PBEsol gives trigonal Br₂Cs₃I (P3̄m1) (remark: without LO-TO splitting) a highest phonon wavenumber at q = 0 (without LO–TO splitting) of 90 cm-1.